Calculated properties

With DFT-r2SCAN, we obtain for FeNi7Pd2 (P2/m, No. 10) an atomic volume of 12 Å³/atom. Calculations on KHg(CN)2I (Cmcm, No. 63) with r2SCAN+rVV10 yield a ΔE_f of -0.1 eV atom⁻¹. Calculations on Hf6ZrTi (Amm2, No. 38) with DFT-r2SCAN yield a color coordinate L* of 81, an a* coordinate in CIELAB color space of -3, a CIE b* of 2 and a metric chroma C*_ab of 4. Calculations on SmFeGe2O7 (P21/c, No. 14) with DFT-HSE06 (remark: 4f levels left out) yield a theoretical electronic band gap of 4.0 eV.